Computed values

At the EAM (force field) level, a (11$\bar{2}$0)-oriented surface of AgCo [R$\bar{3}$m, No. 166] (6.7 Å thick) shows an E$_{surf}$ of 1.33 J/m2.

At the r²SCAN level, a (11$\bar{2}$0)-oriented surface of TiP-type HfAs (3.8 Å thick) shows an electronic density of states near the Fermi level (within about 0.2 eV) of 0.481 states/eV per atom.

At the PBE0@PBE level, a (0 1 0)-oriented surface of Zn$_{2}$SSe [Pmc2$_{1}$, No. 26] (13.4 Å thick) shows an electron affinity χ of 3.20 eV.

According to GGA-PBE, the (010) surface of Na2LaLuS4 [C2/m] (6.1 Å film) has an ionisation energy of 4.49 eV.